Simulation summary

According to PBE, Pb2TiSnO6 in #38 (+3.6% shear strain between [010] and [001]) (remark: doubtful: the cells may differ in a second way, such as a distortion that only some of them made, so their differences needn't come from the stated change) has a harmonic average of the effective mass of holes over crystal directions of 0.808 mₑ. At the BLYP level, Cs2MnSnTe4 in Fddd shows a harmonic average of the effective mass of holes over crystal directions of 0.348 mₑ and a maximum local spin moment of 4.563 μ_B. At the PBEsol level, Sr2SnZrO6 in I4/m (remark: doubtful) shows a harmonic average of the effective mass of holes over crystal directions of 2.318 mₑ. According to PBE, BaTi2O5 in #12 (-3% biaxial strain in the (001) plane) (remark: doubtful) has a harmonic average of the effective mass of holes over crystal directions of 5.681 mₑ.